Relaxed structures from a DFT study of an adatom of Pd on free-standing monolayer GaS

They can include metastable forms and reference structures, such as a clean host or a free molecule. Learned potentials proposed many of the starting structures, and made any amorphous part.

A slab (Ga72PdS72, charge -2), relaxed in HSE06:
145
Lattice="21.5908 0 0 -10.7954 18.6982 0 0 0 21" pbc="T T F"
S -1.805 5.266 7.845
S 0.058 2.027 7.865
S 14.384 2.05 7.941
S 7.195 2.067 7.885
S 10.8 2.069 7.92
S 1.791 5.173 7.936
S 5.398 5.189 7.882
S 9.005 5.184 7.893
S 12.613 5.171 7.934
S -3.604 8.317 7.915
S 0.004 8.341 7.884
S 3.6 8.307 7.878
S 7.203 8.305 7.88
S 10.803 8.297 7.895
S 14.4 8.295 7.921
S -5.405 11.43 7.896
S -1.805 11.441 7.89
S 1.803 11.446 7.873
S 5.403 11.432 7.889
S 8.997 11.424 7.899
S 12.59 11.424 7.901
S -7.209 14.548 7.904
S -3.609 14.551 7.901
S -0.001 14.555 7.896
S 3.606 14.563 7.899
S 7.205 14.558 7.928
S 10.777 14.552 7.928
S -5.415 17.66 7.913
S -1.801 17.662 7.909
S 1.813 17.665 7.945
S 3.588 2.073 7.954
S 18.02 2.08 8.003
S 16.212 5.17 7.984
S -9.033 17.665 8.003
S 5.433 17.7 8.072
S 8.974 17.698 8.114
Ga 7.2 6.222 8.948
Ga 5.399 9.346 8.942
Ga 1.804 9.366 8.941
Ga 0 12.475 8.949
Ga 3.6 12.483 8.949
Ga 7.19 -0.001 8.97
Ga 10.801 -0.002 8.997
Ga 1.758 3.09 9.03
Ga 5.406 3.113 8.965
Ga 8.996 3.101 8.963
Ga 12.613 3.089 9.034
Ga -1.687 3.171 8.959
Ga -3.583 6.215 9.037
Ga 3.596 6.225 8.958
Ga 10.813 6.212 8.971
Ga 14.415 6.207 9.015
Ga -0.024 6.251 8.958
Ga -5.394 9.348 8.977
Ga 9.003 9.339 8.953
Ga 12.601 9.338 8.967
Ga -1.808 9.356 8.962
Ga -3.606 12.469 8.96
Ga 7.199 12.475 8.968
Ga 10.793 12.468 8.972
Ga 14.389 12.467 8.963
Ga -5.411 15.584 8.974
Ga -1.803 15.586 8.966
Ga 1.803 15.589 8.983
Ga 5.402 15.582 9.018
Ga 12.582 15.567 9.006
Ga -7.206 18.692 9.02
Ga 14.384 0.021 9.099
Ga -0.004 0.059 9.133
Ga 16.173 3.071 9.124
Ga 8.99 15.578 9.056
Ga 17.991 0.1 9.217
Ga 19.286 3.544 11.262
Ga 5.408 3.11 11.417
Ga 8.985 3.096 11.421
Ga 3.597 6.226 11.416
Ga 7.199 6.221 11.409
Ga 10.814 6.206 11.431
Ga 0.001 6.291 11.418
Ga 5.397 9.338 11.402
Ga 9.002 9.331 11.413
Ga 12.6 9.338 11.426
Ga -5.403 9.373 11.438
Ga -1.798 9.384 11.426
Ga 1.809 9.376 11.399
Ga -3.606 12.473 11.421
Ga -0.001 12.476 11.409
Ga 3.589 12.462 11.409
Ga 7.193 12.453 11.429
Ga 10.796 12.45 11.434
Ga 14.392 12.463 11.423
Ga -5.408 15.58 11.437
Ga -1.807 15.582 11.427
Ga 1.788 15.579 11.444
Ga -3.609 18.694 11.433
Ga 12.635 3.045 11.5
Ga 1.722 3.093 11.504
Ga 16.816 3.32 11.473
Ga 14.41 6.205 11.474
Ga -3.593 6.316 11.508
Ga 5.365 15.534 11.466
Ga 8.989 15.539 11.51
Ga 12.598 15.543 11.459
Ga -7.208 18.686 11.477
Ga -0.006 18.693 11.461
Ga -0.004 0.076 11.615
Ga 14.365 0.067 11.568
Ga 17.937 0.086 11.71
S 3.641 2.091 12.483
S 7.189 2.072 12.496
S 10.733 2.069 12.508
S 1.8 5.229 12.48
S 5.403 5.196 12.48
S 8.988 5.186 12.478
S 12.583 5.182 12.511
S 3.601 8.316 12.468
S 7.195 8.301 12.471
S 10.793 8.299 12.484
S 14.388 8.33 12.5
S -3.599 8.44 12.538
S 0.029 8.385 12.478
S 1.798 11.436 12.477
S 5.387 11.405 12.472
S 8.994 11.399 12.486
S 12.597 11.414 12.49
S -5.405 11.452 12.496
S -1.795 11.463 12.484
S -7.182 14.513 12.512
S -3.604 14.543 12.491
S -0.02 14.532 12.491
S 3.559 14.491 12.514
S 7.174 14.484 12.54
S 10.81 14.488 12.54
S -8.955 17.573 12.532
S -5.388 17.646 12.513
S -1.824 17.646 12.499
S 1.744 17.611 12.535
S 14.267 2.043 12.645
S 16.206 5.302 12.594
S -1.748 5.413 12.579
S 5.315 17.532 12.557
S 9.004 17.574 12.589
S 0.383 1.916 12.928
Pd 19.702 1.967 13.022
S 17.423 1.791 13.155

A slab (Ga72PdS72, charge -2), relaxed in HSE06:
145
Lattice="21.5908 0 0 -10.7954 18.6982 0 0 0 21" pbc="T T F"
S -1.806 5.269 7.841
S 0.057 2.031 7.865
S 7.196 2.069 7.883
S 10.8 2.07 7.916
S 14.383 2.051 7.946
S 1.791 5.176 7.931
S 5.398 5.191 7.879
S 9.006 5.186 7.893
S 12.614 5.174 7.934
S -3.605 8.318 7.915
S 0.005 8.343 7.882
S 3.601 8.309 7.875
S 7.204 8.307 7.879
S 10.803 8.299 7.895
S 14.4 8.296 7.922
S -5.405 11.432 7.895
S -1.805 11.443 7.888
S 1.804 11.448 7.871
S 5.404 11.434 7.888
S 8.998 11.426 7.899
S 12.59 11.425 7.901
S -7.21 14.549 7.904
S -3.609 14.552 7.9
S 0 14.557 7.895
S 3.606 14.565 7.899
S 7.207 14.56 7.928
S 10.778 14.554 7.928
S -5.415 17.662 7.912
S -1.802 17.663 7.907
S 1.812 17.666 7.941
S 3.589 2.075 7.953
S 18.019 2.082 8.007
S 16.212 5.169 7.986
S -9.034 17.667 8.003
S 5.433 17.701 8.07
S 8.974 17.7 8.114
Ga 7.201 6.224 8.947
Ga 5.4 9.348 8.941
Ga 1.804 9.367 8.938
Ga 0.001 12.476 8.947
Ga 3.601 12.484 8.948
Ga 7.189 0.001 8.968
Ga 10.801 0 8.994
Ga 1.759 3.094 9.027
Ga 5.408 3.116 8.963
Ga 8.998 3.102 8.961
Ga 12.61 3.091 9.033
Ga -1.688 3.176 8.96
Ga -3.583 6.216 9.036
Ga 3.596 6.228 8.955
Ga 10.814 6.215 8.971
Ga 14.417 6.209 9.016
Ga -0.023 6.252 8.954
Ga -5.393 9.349 8.977
Ga 9.004 9.341 8.953
Ga 12.602 9.34 8.967
Ga -1.807 9.358 8.96
Ga -3.606 12.47 8.959
Ga 7.2 12.476 8.968
Ga 10.793 12.47 8.973
Ga 14.39 12.469 8.963
Ga -5.411 15.586 8.974
Ga -1.802 15.587 8.965
Ga 1.803 15.591 8.982
Ga 5.403 15.584 9.017
Ga 12.582 15.569 9.006
Ga -7.206 18.694 9.019
Ga 14.383 0.02 9.096
Ga -0.005 0.063 9.132
Ga 16.173 3.072 9.132
Ga 8.99 15.58 9.057
Ga 17.991 0.1 9.216
Ga 19.29 3.543 11.266
Ga 5.411 3.112 11.415
Ga 8.988 3.098 11.419
Ga 3.598 6.228 11.412
Ga 7.199 6.223 11.407
Ga 10.814 6.208 11.431
Ga 0.003 6.291 11.414
Ga 5.398 9.34 11.401
Ga 9.003 9.333 11.413
Ga 12.6 9.339 11.426
Ga -5.402 9.374 11.437
Ga -1.798 9.385 11.424
Ga 1.81 9.377 11.396
Ga -7.198 12.464 11.423
Ga -3.605 12.475 11.42
Ga 0 12.478 11.408
Ga 3.589 12.463 11.408
Ga 7.194 12.454 11.429
Ga 10.797 12.451 11.434
Ga -5.407 15.582 11.437
Ga -1.807 15.583 11.425
Ga 1.789 15.582 11.442
Ga -3.609 18.696 11.432
Ga 12.634 3.048 11.498
Ga 1.726 3.095 11.5
Ga 16.819 3.317 11.483
Ga 14.41 6.207 11.476
Ga -3.59 6.314 11.506
Ga 5.365 15.535 11.465
Ga 8.99 15.539 11.511
Ga 12.599 15.544 11.459
Ga -7.208 18.689 11.477
Ga -0.007 18.694 11.459
Ga -0.004 0.082 11.615
Ga 14.366 0.065 11.565
Ga 17.937 0.084 11.709
S 3.645 2.093 12.481
S 7.192 2.074 12.494
S 10.735 2.069 12.509
S 1.802 5.23 12.477
S 5.404 5.198 12.478
S 8.988 5.188 12.476
S 12.583 5.184 12.513
S 3.602 8.317 12.465
S 7.196 8.303 12.47
S 10.793 8.301 12.485
S 14.389 8.332 12.5
S -3.597 8.439 12.535
S 0.03 8.386 12.475
S 1.798 11.437 12.475
S 5.387 11.406 12.472
S 8.994 11.4 12.486
S 12.598 11.415 12.49
S -5.404 11.453 12.496
S -1.794 11.464 12.482
S -7.181 14.515 12.511
S -3.604 14.545 12.49
S -0.019 14.534 12.489
S 3.559 14.492 12.513
S 7.174 14.485 12.54
S 10.812 14.488 12.54
S -8.956 17.575 12.53
S -5.388 17.648 12.512
S -1.824 17.647 12.497
S 1.744 17.615 12.535
S 14.278 2.049 12.633
S 16.208 5.305 12.595
S -1.744 5.416 12.579
S 5.314 17.532 12.558
S 9.005 17.574 12.59
S 0.392 1.917 12.929
Pd 19.711 1.951 13.013
S 17.432 1.787 13.159

A slab (Ga72PdS72, charge +1, net moment 1 μB), relaxed in rev-vdW-DF2:
145
Lattice="21.6599 0 0 -10.83 18.7581 0 0 0 21" pbc="T T F"
S 0 2.14 7.368
S -1.81 5.229 7.447
S 1.81 5.229 7.447
S -7.204 14.577 7.444
S 7.205 14.577 7.446
S 10.83 14.561 7.412
S -9.003 17.701 7.41
S 9.003 17.701 7.41
S 3.617 2.082 7.481
S 7.224 2.082 7.476
S 10.83 2.082 7.479
S 14.436 2.082 7.477
S 18.043 2.081 7.482
S 5.416 5.208 7.463
S 9.025 5.205 7.47
S 12.635 5.205 7.47
S 16.244 5.208 7.464
S -3.611 8.341 7.461
S 0 8.348 7.457
S 3.611 8.341 7.461
S 7.217 8.33 7.462
S 10.83 8.328 7.46
S 14.443 8.33 7.462
S 9.019 11.449 7.451
S 12.64 11.449 7.451
S -5.41 11.46 7.462
S -1.804 11.469 7.466
S 1.804 11.469 7.467
S 5.411 11.46 7.462
S -3.606 14.593 7.471
S 0 14.596 7.477
S 3.607 14.593 7.472
S -5.412 17.718 7.498
S -1.805 17.718 7.482
S 1.806 17.718 7.482
S 5.412 17.718 7.499
Ga 0 0.037 8.369
Ga -1.799 3.149 8.52
Ga 1.799 3.149 8.52
Ga 0 6.267 8.541
Ga 7.218 12.49 8.547
Ga 10.83 12.477 8.532
Ga 14.442 12.49 8.546
Ga 9.028 15.603 8.487
Ga 12.633 15.603 8.486
Ga -7.232 18.751 8.538
Ga 7.232 18.751 8.539
Ga 7.234 0.009 8.578
Ga 10.83 0.002 8.575
Ga 14.426 0.009 8.579
Ga 5.431 3.137 8.564
Ga 9.03 3.129 8.569
Ga 12.631 3.129 8.569
Ga 16.229 3.137 8.565
Ga 10.83 6.248 8.56
Ga -3.616 6.261 8.552
Ga 3.616 6.261 8.552
Ga 7.223 6.251 8.558
Ga 14.437 6.25 8.559
Ga -1.806 9.384 8.554
Ga 1.806 9.384 8.554
Ga 5.416 9.376 8.555
Ga 9.025 9.365 8.551
Ga 12.635 9.365 8.551
Ga 16.244 9.376 8.555
Ga -3.609 12.504 8.559
Ga 0 12.508 8.563
Ga 3.609 12.504 8.56
Ga -5.41 15.618 8.56
Ga -1.803 15.633 8.571
Ga 1.803 15.633 8.572
Ga 5.411 15.618 8.562
Ga 0 0.102 10.801
Ga 9.034 15.554 10.945
Ga 12.626 15.552 10.943
Ga 3.658 0.042 11.026
Ga 7.237 0.011 11.038
Ga 10.83 0.003 11.037
Ga 14.423 0.011 11.039
Ga 18.003 0.041 11.027
Ga 5.437 3.146 11.024
Ga 9.03 3.131 11.031
Ga 12.63 3.131 11.031
Ga 16.223 3.146 11.025
Ga -1.805 3.157 10.982
Ga 1.805 3.157 10.982
Ga -3.616 6.262 11.013
Ga 0 6.268 11.002
Ga 3.616 6.262 11.012
Ga 7.224 6.254 11.02
Ga 10.83 6.25 11.021
Ga 14.436 6.254 11.02
Ga -1.806 9.384 11.015
Ga 1.806 9.384 11.015
Ga 5.417 9.377 11.016
Ga 9.024 9.364 11.012
Ga 12.636 9.364 11.012
Ga 16.243 9.377 11.016
Ga -3.61 12.504 11.02
Ga 0 12.507 11.023
Ga 3.611 12.505 11.021
Ga 7.22 12.487 11.008
Ga 10.83 12.461 10.995
Ga 14.441 12.487 11.008
Ga -5.416 15.623 11.019
Ga -1.805 15.632 11.032
Ga 1.805 15.632 11.032
Ga 5.416 15.623 11.02
S -9.126 17.695 11.984
S 9.128 17.695 11.988
S 0 2.073 12.054
S 3.599 2.105 12.098
S 7.22 2.091 12.129
S 10.83 2.086 12.127
S 14.44 2.091 12.13
S 18.061 2.105 12.099
S -1.802 5.215 12.096
S 1.802 5.215 12.096
S 5.413 5.219 12.117
S 9.025 5.214 12.118
S 12.635 5.214 12.118
S 16.247 5.219 12.118
S -3.61 8.339 12.109
S 0 8.34 12.105
S 3.61 8.339 12.109
S 7.22 8.336 12.111
S 10.83 8.334 12.11
S 14.44 8.336 12.111
S -5.419 11.463 12.11
S -1.807 11.465 12.113
S 1.807 11.465 12.113
S 5.419 11.463 12.11
S 9.026 11.453 12.101
S 12.634 11.453 12.101
S -7.24 14.589 12.094
S -3.619 14.59 12.119
S 0 14.589 12.122
S 3.619 14.59 12.119
S 7.241 14.589 12.095
S 10.831 14.57 12.08
S -5.422 17.715 12.119
S -1.805 17.715 12.132
S 1.805 17.715 12.133
S 5.423 17.715 12.12
Pd 10.834 17.677 13.632

A slab (Ga72PdS72), relaxed in rev-vdW-DF2:
145
Lattice="21.6599 0 0 -10.83 18.7581 0 0 0 21" pbc="T T F"
S 0.015 2.074 7.834
S 3.617 2.081 7.789
S 7.226 2.081 7.765
S 10.835 2.078 7.775
S -1.801 5.231 7.806
S 1.815 5.217 7.774
S 5.425 5.215 7.765
S 9.036 5.212 7.773
S 12.646 5.213 7.791
S -3.612 8.333 7.795
S 3.619 8.346 7.765
S 7.23 8.344 7.767
S 10.837 8.34 7.78
S 14.445 8.326 7.801
S 0.003 8.351 7.767
S -5.417 11.46 7.787
S -1.808 11.466 7.782
S 1.807 11.474 7.767
S 5.423 11.475 7.778
S 9.029 11.471 7.788
S 12.634 11.466 7.791
S -7.227 14.59 7.793
S -3.615 14.591 7.784
S 0.002 14.596 7.788
S 3.613 14.602 7.789
S 7.227 14.601 7.809
S 10.817 14.604 7.816
S -9.04 17.716 7.818
S -5.423 17.716 7.791
S -1.803 17.716 7.787
S 1.819 17.723 7.812
S 14.467 2.087 7.891
S 18.045 2.076 7.895
S 16.249 5.179 7.862
S 5.446 17.74 7.917
S 8.985 17.744 7.926
Ga 7.22 0.002 8.871
Ga 10.831 0.002 8.885
Ga -1.791 3.145 8.859
Ga 1.83 3.142 8.876
Ga 5.433 3.132 8.86
Ga 9.03 3.125 8.86
Ga 12.615 3.135 8.893
Ga 14.436 6.25 8.912
Ga -3.615 6.264 8.91
Ga 0.025 6.278 8.868
Ga 3.627 6.265 8.859
Ga 7.231 6.259 8.858
Ga 10.837 6.256 8.873
Ga -5.416 9.381 8.887
Ga -1.803 9.383 8.873
Ga 1.815 9.392 8.856
Ga 5.426 9.387 8.859
Ga 9.031 9.383 8.87
Ga 12.637 9.379 8.88
Ga -7.221 12.504 8.882
Ga -3.614 12.507 8.875
Ga 0.002 12.508 8.869
Ga 3.612 12.511 8.867
Ga 7.225 12.511 8.885
Ga 10.83 12.508 8.889
Ga -5.419 15.63 8.881
Ga -1.808 15.632 8.877
Ga 1.807 15.634 8.891
Ga 5.416 15.611 8.918
Ga 9.016 15.623 8.946
Ga 12.633 15.624 8.902
Ga -10.824 18.748 8.949
Ga -7.223 18.756 8.892
Ga 16.259 3.124 9.021
Ga 3.6 18.749 8.963
Ga 18.041 0.033 9.087
Ga 7.217 0.001 11.331
Ga 5.449 3.134 11.318
Ga 9.015 3.126 11.321
Ga 12.568 3.134 11.341
Ga 1.906 3.2 11.335
Ga -1.658 3.26 11.308
Ga 0.041 6.322 11.324
Ga 3.639 6.278 11.32
Ga 7.232 6.261 11.317
Ga 10.832 6.258 11.333
Ga -5.417 9.384 11.346
Ga -1.802 9.392 11.334
Ga 1.819 9.398 11.315
Ga 5.428 9.386 11.318
Ga 9.031 9.379 11.329
Ga 12.636 9.378 11.34
Ga -7.217 12.497 11.341
Ga -3.614 12.507 11.335
Ga -0.002 12.504 11.328
Ga 3.601 12.491 11.326
Ga 7.224 12.498 11.345
Ga 10.833 12.497 11.349
Ga -5.417 15.627 11.341
Ga -1.813 15.628 11.335
Ga -0.016 18.755 11.348
Ga -3.612 6.28 11.366
Ga 14.436 6.253 11.372
Ga 1.793 15.62 11.354
Ga 5.386 15.565 11.367
Ga 9.018 15.607 11.406
Ga 12.645 15.605 11.361
Ga -10.796 18.728 11.402
Ga 3.576 18.732 11.416
Ga -7.215 18.755 11.353
Ga 16.225 3.113 11.498
Ga 17.973 0.046 11.572
S 3.664 2.099 12.427
S 7.225 2.086 12.423
S 10.783 2.081 12.44
S 5.431 5.22 12.41
S 9.023 5.212 12.413
S 12.617 5.215 12.446
S -1.753 5.313 12.439
S 1.834 5.262 12.433
S 7.224 8.338 12.416
S 10.828 8.338 12.428
S 14.438 8.347 12.442
S -3.605 8.364 12.443
S 0.023 8.381 12.428
S 3.623 8.353 12.411
S -5.412 11.464 12.435
S -1.806 11.47 12.424
S 1.801 11.46 12.422
S 5.411 11.455 12.42
S 9.028 11.451 12.434
S 12.64 11.456 12.435
S 3.574 14.54 12.45
S -7.206 14.571 12.442
S -3.613 14.587 12.431
S -0.017 14.578 12.43
S -5.408 17.714 12.431
S -1.822 17.709 12.428
S 0.239 2.028 12.518
S 14.316 2.091 12.452
S 16.249 5.251 12.489
S 7.207 14.555 12.473
S 10.845 14.564 12.464
S 5.333 17.589 12.492
S -8.986 17.673 12.465
S 1.755 17.691 12.468
S 9.04 17.692 12.499
S 17.457 1.834 12.998
Pd 19.68 1.966 13.235

A slab (Ga72PdS72, charge -1, net moment 1 μB), relaxed in rev-vdW-DF2:
145
Lattice="21.6599 0 0 -10.83 18.7581 0 0 0 21" pbc="T T F"
S -1.816 5.293 7.823
S 0.04 2.038 7.905
S 7.221 2.078 7.886
S 10.837 2.079 7.893
S 1.795 5.192 7.929
S 5.41 5.208 7.885
S 9.028 5.206 7.89
S 12.647 5.21 7.902
S 3.608 8.334 7.885
S 7.221 8.335 7.884
S 10.832 8.334 7.89
S 14.444 8.329 7.909
S -3.618 8.353 7.906
S 0.003 8.363 7.892
S -5.418 11.473 7.893
S -1.805 11.48 7.894
S 1.81 11.479 7.884
S 5.419 11.469 7.897
S 9.025 11.464 7.902
S 12.633 11.465 7.9
S -7.226 14.597 7.907
S -3.613 14.6 7.903
S 0.009 14.603 7.904
S 3.623 14.607 7.91
S 7.234 14.601 7.932
S 10.817 14.6 7.932
S -5.426 17.719 7.915
S -1.8 17.72 7.906
S 1.827 17.723 7.927
S 3.597 2.08 7.956
S 14.462 2.079 7.976
S 18.057 2.071 7.966
S 16.259 5.186 7.989
S -9.056 17.723 8
S 5.465 17.745 8.049
S 9.013 17.748 8.104
Ga -1.749 3.197 8.919
Ga 7.218 0.002 8.994
Ga 10.841 0.003 9.001
Ga 5.425 3.127 8.991
Ga 9.028 3.117 8.979
Ga 12.635 3.127 9.006
Ga 3.606 6.248 8.988
Ga 7.216 6.247 8.975
Ga 10.837 6.247 8.983
Ga 14.441 6.247 9.025
Ga -3.593 6.262 9.031
Ga -0.018 6.268 8.978
Ga -5.417 9.39 8.994
Ga -1.81 9.392 8.987
Ga 1.811 9.394 8.977
Ga 5.414 9.376 8.976
Ga 9.026 9.374 8.981
Ga 12.636 9.376 8.986
Ga -7.221 12.51 8.989
Ga -3.613 12.513 8.987
Ga 0.006 12.515 8.984
Ga 3.613 12.516 8.986
Ga 7.223 12.509 9.001
Ga 10.828 12.507 9
Ga -5.421 15.636 9.002
Ga -1.802 15.637 8.993
Ga 1.816 15.641 9.009
Ga 5.427 15.621 9.044
Ga 12.63 15.616 9.033
Ga -7.222 18.751 9.048
Ga 14.443 0.004 9.078
Ga 1.776 3.113 9.056
Ga 16.289 3.106 9.121
Ga 9.024 15.617 9.083
Ga 0.006 0.037 9.163
Ga 18.059 0.073 9.218
Ga 19.321 3.513 11.268
Ga 5.436 3.124 11.442
Ga 9.022 3.117 11.438
Ga 3.602 6.247 11.446
Ga 7.213 6.247 11.434
Ga 10.831 6.248 11.443
Ga -0.014 6.288 11.439
Ga -1.807 9.407 11.448
Ga 1.81 9.396 11.433
Ga 5.411 9.368 11.435
Ga 9.023 9.367 11.439
Ga 12.634 9.374 11.445
Ga -7.215 12.5 11.447
Ga -3.611 12.514 11.447
Ga 0.004 12.515 11.443
Ga 3.601 12.496 11.445
Ga 7.222 -0.001 11.455
Ga 10.834 0.001 11.463
Ga 14.438 0.004 11.534
Ga 1.754 3.109 11.524
Ga 12.613 3.123 11.456
Ga -3.62 6.332 11.497
Ga 14.433 6.255 11.482
Ga -5.426 9.408 11.451
Ga 7.216 12.487 11.461
Ga 10.833 12.487 11.46
Ga -5.414 15.63 11.464
Ga -1.803 15.634 11.452
Ga 1.808 15.633 11.471
Ga 5.398 15.579 11.493
Ga 9.027 15.576 11.538
Ga 12.652 15.584 11.485
Ga -7.215 18.743 11.504
Ga 0.032 0.044 11.637
Ga 16.37 3.139 11.595
Ga 18.038 0.077 11.709
S 3.663 2.098 12.536
S 7.232 2.084 12.543
S 10.803 2.085 12.549
S 1.792 5.242 12.538
S 5.416 5.213 12.534
S 9.018 5.208 12.523
S 3.608 8.339 12.527
S 7.216 8.329 12.527
S 10.825 8.332 12.533
S 0.013 8.384 12.526
S 14.433 8.357 12.548
S 5.404 11.441 12.534
S 9.024 11.437 12.543
S 12.642 11.449 12.54
S -5.416 11.481 12.546
S -1.801 11.489 12.537
S 1.802 11.465 12.538
S -3.603 14.591 12.544
S -0.005 14.589 12.545
S -1.806 17.714 12.544
S 14.368 2.11 12.557
S 12.615 5.214 12.554
S 16.238 5.281 12.598
S -1.798 5.392 12.613
S -3.625 8.431 12.567
S 3.581 14.545 12.568
S 7.202 14.531 12.597
S 10.854 14.532 12.592
S -7.193 14.555 12.563
S -8.964 17.617 12.593
S 5.361 17.606 12.602
S 9.047 17.626 12.646
S -5.389 17.705 12.565
S 1.779 17.703 12.579
S 0.395 1.913 12.955
Pd 19.767 1.925 12.973
S 17.498 1.834 13.177

A slab (Ga72PdS72, charge -2), relaxed in rev-vdW-DF2:
145
Lattice="21.6599 0 0 -10.83 18.7581 0 0 0 21" pbc="T T F"
S 0.073 2.024 7.78
S 7.223 2.077 7.811
S 10.831 2.078 7.828
S 14.419 2.05 7.84
S 5.414 5.209 7.81
S 9.034 5.206 7.819
S 12.658 5.203 7.847
S -1.817 5.283 7.781
S 3.61 8.336 7.812
S 7.225 8.336 7.811
S 10.838 8.332 7.822
S 0.003 8.367 7.828
S -5.416 11.47 7.832
S -1.807 11.478 7.83
S 1.811 11.483 7.812
S 5.421 11.471 7.823
S 9.028 11.465 7.831
S 12.636 11.465 7.832
S -7.226 14.595 7.838
S -3.614 14.598 7.835
S 0.005 14.601 7.831
S 3.622 14.611 7.834
S -5.425 17.717 7.841
S -1.803 17.718 7.834
S 3.61 2.079 7.876
S 1.792 5.196 7.861
S 16.269 5.185 7.925
S -3.614 8.342 7.861
S 14.45 8.327 7.854
S 7.235 14.606 7.859
S 10.817 14.602 7.86
S -9.055 17.719 7.931
S 1.821 17.717 7.859
S 18.078 2.094 7.956
S 5.468 17.759 8.001
S 9.004 17.758 8.05
Ga 7.218 0.002 8.921
Ga 10.842 0.002 8.934
Ga 5.427 3.126 8.916
Ga 9.03 3.114 8.91
Ga 12.653 3.104 8.949
Ga 3.603 6.246 8.913
Ga 7.222 6.245 8.901
Ga 10.85 6.239 8.916
Ga -0.033 6.263 8.919
Ga -5.408 9.382 8.939
Ga -1.813 9.387 8.93
Ga 1.809 9.395 8.906
Ga 5.415 9.378 8.9
Ga 9.032 9.374 8.908
Ga 12.644 9.373 8.922
Ga -7.219 12.51 8.923
Ga -3.612 12.511 8.923
Ga 0.004 12.515 8.913
Ga 3.614 12.525 8.91
Ga 7.224 12.518 8.926
Ga 10.831 12.512 8.929
Ga -5.422 15.637 8.932
Ga -1.802 15.638 8.922
Ga 1.815 15.642 8.938
Ga 14.434 0.023 9.022
Ga 1.769 3.1 8.967
Ga -1.669 3.179 8.95
Ga -3.592 6.229 9.006
Ga 14.467 6.232 8.968
Ga 5.427 15.636 8.973
Ga 9.023 15.63 9.016
Ga 12.629 15.619 8.965
Ga -7.223 18.753 8.972
Ga 0.004 0.062 9.083
Ga 16.217 3.075 9.089
Ga 18.057 0.111 9.188
Ga 19.213 3.545 11.226
Ga 7.219 0.002 11.383
Ga 10.837 0.003 11.397
Ga 1.727 3.108 11.438
Ga 5.431 3.123 11.367
Ga 9.028 3.112 11.367
Ga 12.674 3.084 11.409
Ga 3.601 6.246 11.369
Ga 7.219 6.243 11.36
Ga 10.846 6.236 11.374
Ga 14.454 6.24 11.427
Ga -0.022 6.289 11.38
Ga -5.42 9.411 11.398
Ga -1.802 9.415 11.391
Ga 1.809 9.401 11.362
Ga 5.412 9.369 11.359
Ga 9.03 9.365 11.366
Ga 12.641 9.374 11.379
Ga -7.216 12.508 11.381
Ga -3.611 12.518 11.383
Ga 0.006 12.522 11.372
Ga 3.601 12.503 11.368
Ga 7.217 12.494 11.386
Ga 10.836 12.491 11.388
Ga -5.417 15.635 11.393
Ga -1.803 15.639 11.381
Ga 1.808 15.642 11.398
Ga 5.391 15.589 11.418
Ga 12.644 15.596 11.416
Ga -7.225 18.75 11.428
Ga 14.441 0.062 11.487
Ga 16.698 3.245 11.512
Ga -3.612 6.341 11.477
Ga 9.026 15.583 11.469
Ga 0 0.082 11.566
Ga 18.036 0.103 11.687
S 3.655 2.103 12.454
S 7.227 2.085 12.469
S 10.799 2.085 12.473
S 14.388 2.107 12.532
S 1.8 5.241 12.459
S 5.419 5.214 12.457
S 9.02 5.207 12.45
S 12.621 5.203 12.48
S 3.612 8.341 12.451
S 7.219 8.329 12.45
S 10.828 8.329 12.462
S 0.024 8.399 12.464
S 14.432 8.364 12.483
S -3.615 8.469 12.528
S 5.405 11.442 12.456
S 9.025 11.438 12.466
S -5.418 11.495 12.483
S -1.796 11.504 12.473
S 1.806 11.472 12.464
S 12.642 11.453 12.472
S 3.578 14.543 12.496
S 7.199 14.531 12.523
S 10.855 14.531 12.523
S -7.197 14.565 12.494
S -3.606 14.598 12.473
S -0.006 14.593 12.472
S -8.977 17.633 12.51
S 5.346 17.599 12.53
S -5.395 17.71 12.491
S -1.813 17.715 12.471
S 1.775 17.698 12.504
S 16.24 5.322 12.588
S -1.775 5.412 12.577
S 9.054 17.616 12.582
S 0.391 1.932 12.897
Pd 19.764 1.931 12.943
S 17.489 1.769 13.22
